Simulation summary

| Crystal | Case | Functional | Remark | Sm segregation energy relative to the central layer of the film, negative for favorable segregation [eV per Sm] |
|---|---|---|---|---|
| a free-standing (001) film of 6 cation layers cut from polar orthorhombic (Pca21) ZrO2 | polar axis c, 1×2 cell, with 2 × (OH⁻ added on the positive face and H⁺ added on the negative face), doped with 2 Sm for Zr and 1 O vacancy per 53 Å² cell, dopants in the outermost cation layer at the polarization's negative face | PBEsol on r2SCAN+rVV10 geometries | the same calculation in r2SCAN+rVV10 missed its lab check; the doped film is only metastable with the dopants in the middle; includes a rearrangement of a face with the dopants in the middle | -0.366 |
| a free-standing (100) film of 6 cation layers cut from polar orthorhombic (Pca21) Hf0.5Zr0.5O2 | polar axis c, Hf and Zr in alternate planes, 1×2 cell, bare, doped with 2 Sm for Hf and 1 O vacancy per 51 Å² cell, dopants in the outermost cation layer at the face with the lower vacuum level before doping | one-shot HSE06 on r2SCAN+rVV10 orbitals and geometries | the same calculation in r2SCAN+rVV10 missed its lab check; the doped film is only metastable; the doped film is only metastable with the dopants in the middle; includes a rearrangement of a face with the dopants in the middle | -0.634 |